When the reaction Ge-O-H* + LaCp3 → Ge-O-La(C5H5)2* + CpH (next cycle's ligand exchange; following O-H* + GeCl4 → O-GeCl3* + HCl and then O-GeCl3* + H2O → O-GeCl2(OH)* + HCl and then O-GeCl2(OH)* + H2O → O-GeCl(OH)2* + HCl and then O-GeCl(OH)2* + H2O → O-Ge(OH)3* + HCl; the grafted Ge is bonded to one O of the surface) on α-cristobalite SiO2(101) with a single-silanol surface concentration of 4.9 × 10¹⁴ cm⁻² (1.63 nm² cell) is calculated with rev-vdW-DF2//r2SCAN+rVV10 (remark: not checked against measurements), the adsorption energy before reaction (negative if bound) is -1.30 eV, the reaction energy (from the separated reactants to the separated products) is -0.44 eV, the reaction energy (from the separated reactants to the separated products, at the best site found) is -0.88 eV, the reaction energy (from the separated reactants to the adsorbed products, before desorption) is -1.13 eV and the desorption energy of the gaseous product is 0.70 eV.
When the reaction Ge-H* + AlMe2(OiPr) → Ge-Me* + AlHMe(OiPr) (ligand's swap with surface hydrogen) on Ge(100) (2×1) surface with two H per dimer, one on each dimer atom (1.28 nm² cell) is calculated with rev-vdW-DF2//r2SCAN+rVV10 (remark: not checked against measurements), the adsorption energy before reaction (negative if bound) is -0.54 eV, the reaction energy (from the separated reactants to the separated products) is 0.09 eV, the reaction energy (from the separated reactants to the adsorbed products, before desorption) is -0.32 eV and the desorption energy of the gaseous product is 0.41 eV.
When the ligand transfer F* + Al(C2H5)3 → C2H5* + AlF(C2H5)2, which hands C2H5 to a top In atom (originally bonded to 6 F) on InF3(01-12) (1.17 nm² cell) is calculated with r2SCAN+rVV10 (remark: not checked against measurements), the adsorption energy before reaction (negative if bound) is -2.32 eV, the reaction energy (from the separated reactants to the separated products) is -0.57 eV, the reaction energy (from the separated reactants to the adsorbed products, before desorption) is -2.33 eV, the desorption energy of the gaseous product is 1.76 eV and the reaction energy (from the separated reactants to the separated products, in the surface's lowest form found) is -0.73 eV.
We ran rev-vdW-DF2//r2SCAN+rVV10 on the reaction GeH4(g) → GeH3* + H* (dissociative adsorption; GeH3 goes to the N atom and H to the Ga atom) at two top atoms that face each other across a trough (bare Ga and bare N) on clean GaN(10-10) (1.32 nm² cell) (remark: not checked against measurements) and found that its adsorption energy before reaction (negative if bound) is -0.42 eV, its reaction energy (from the separated reactants to the product) is -1.16 eV and its reaction energy (from the separated reactants to the product, at the best site found) is -1.65 eV.
When the ligand transfer O* + WOF4 → O-WOF3* + F*, which hands F to a top Hf atom (originally bonded to 6 O) on clean monoclinic HfO2(-111) surface (1.31 nm² cell) is calculated with rev-vdW-DF2//r2SCAN+rVV10 (remark: not checked against measurements), the adsorption energy before reaction (negative if bound) is -2.80 eV and the reaction energy (from the separated reactants to the product) is -2.49 eV.
When the etch step *GaBr2 + HBr(g) → *GaBr2-Br + H (on 1 O) (HBr splitting its H-Br bond; once the site has reacted with 2 HBr) on bare β-Ga2O3(010) (1.37 nm² cell) is calculated with rev-vdW-DF2//r2SCAN+rVV10 (remark: not checked against measurements; the surface is metastable, as it has a lower form), the adsorption energy before reaction (negative if bound) is -0.34 eV.
When the etch step (*Si)(*SiH)Si(OH)2 + HF(g) → (*SiH)SiF(OH)2 + *SiH (HF breaking the Si-Si back bond; once the site has reacted with 1 H2O) on Si(110):H (1 H per top Si) (1.25 nm² cell) is calculated with r2SCAN+rVV10 (remark: not checked against measurements), the adsorption energy before reaction (negative if bound) is -0.57 eV and the reaction energy (from the separated reactants to the product) is -2.07 eV.
We ran HSE06-D3(BJ)//r2SCAN+rVV10 with a CCSD(T) cluster correction on the reaction N-H* + Si3H8 → N-SiH2(SiH3)* + SiH4 (first ligand exchange) on β-Si3N4(0001) (NH2: 6.0/nm², NH: 6.0/nm²) (1.50 nm² cell) (remark: not checked against measurements) and found that its adsorption energy before reaction (negative if bound) is -0.58 eV, its reaction energy (from the separated reactants to the separated products) is -0.85 eV, its reaction energy (from the separated reactants to the adsorbed products, before desorption) is -1.11 eV and its desorption energy of the gaseous product is 0.26 eV.
We ran rev-vdW-DF2//r2SCAN+rVV10 on the ligand transfer F* + SnCl4 → Cl* + SnFCl3, which hands Cl to the added Zr atom (originally bonded to 6 F) on β-ZrF4(100) decorated with a single ZrF4 unit (1.54 nm² cell) (remark: not checked against measurements) and found that its adsorption energy before reaction (negative if bound) is -0.34 eV, its reaction energy (from the separated reactants to the separated products) is 0.63 eV, its reaction energy (from the separated reactants to the adsorbed products, before desorption) is -0.24 eV and its desorption energy of the gaseous product is 0.86 eV.
We ran rev-vdW-DF2//r2SCAN+rVV10 on the etch step (*Ge)2(*GeH)Si(OH) + HCl(g) → (*Ge)2SiCl(OH) + *GeH2 (HCl breaking the Si-Ge dimer bond) on Si0.5Ge0.5(100), with OH on each dimer's Si and H on its Ge, on alternate sides of the row (at the Si that starts bonded to O at 1.66, Ge at 2.39, Ge at 2.39 and Ge at 2.46 Å, whose 2.46 Å bond breaks, 1.22 nm² cell) (remark: not checked against measurements; one random arrangement of the alloy) and found that its adsorption energy before reaction (negative if bound) is -0.46 eV and its reaction energy (from the separated reactants to the product) is -0.93 eV.
We ran HSE06-D3(BJ)//r2SCAN+rVV10 with a ωB97M-V cluster correction on the etch step (*C)3Si• + CH2F2(g) → (*C)3SiF + CH2F(g) (the dangling bond taking F from CH2F2) on H-terminated 4H-SiC(0001) (one H per surface Si atom) (0.98 nm² cell) (remark: not checked against measurements; on the hexagonally stacked one of this polytype's two terraces) and found that its adsorption energy before reaction (negative if bound) is -0.13 eV, its reaction energy (from the separated reactants to the separated products) is -1.56 eV, its reaction energy (from the separated reactants to the adsorbed products, before desorption) is -1.71 eV and its desorption energy of the gaseous product is 0.16 eV.
When the reaction In(CH3)3(g) → In(CH3)2* + CH3* (dissociative adsorption) at two atoms of one trimer (bare As and bare As) on clean InAs(111)B-2×2 (1.92 nm² cell) is calculated with ωB97M-V//r2SCAN+rVV10 (remark: not checked against measurements), the adsorption energy before reaction (negative if bound) is -0.72 eV and the reaction energy (from the separated reactants to the product, at the best site found) is -1.38 eV.
We ran RPBE//r2SCAN+rVV10 on the reaction GaH(g) + H* → GaH2* (insertion in a surface bond) at a surface N atom on H-terminated InN(000-1) (H on three top atoms in four, 1.30 nm² cell) (remark: not checked against measurements) and found that its adsorption energy before reaction (negative if bound) is -0.90 eV and its reaction energy (from the separated reactants to the product) is -0.76 eV.
When the reaction TiCl4 → TiCl3* + Cl* (dissociative adsorption) on bare TiN(100) (1.16 nm² cell) is calculated with r2SCAN+rVV10 (remark: not checked against measurements), the adsorption energy before reaction (negative if bound) is -4.39 eV.
When the ligand transfer F* + TiCl4 → Cl* + TiFCl3, which hands Cl to a top Sc atom (originally bonded to 6 F) on ScF3(100) at its sixfold site (1.62 nm² cell) is calculated with ωB97M-V//r2SCAN+rVV10 (remark: not checked against measurements), the adsorption energy before reaction (negative if bound) is -1.78 eV, the reaction energy (from the separated reactants to the separated products) is -0.25 eV, the reaction energy (from the separated reactants to the adsorbed products, before desorption) is -1.01 eV and the desorption energy of the gaseous product is 0.75 eV.
When the reaction O-H* + Co(iPr-amd)2 → O-Co(iPr-amd)* + HiPr-amd (first ligand exchange; iPr-amd = N,N'-diisopropylacetamidinato) on α-phase Al2O3(0001) surface after hydroxylation, with an areal density of bridging OH of 15.3 nm⁻² (1.37 nm² cell) is calculated with r2SCAN+rVV10 (remark: not checked against measurements; a bond of the adsorbed molecule has already changed), the adsorption energy before reaction (negative if bound) is -1.25 eV.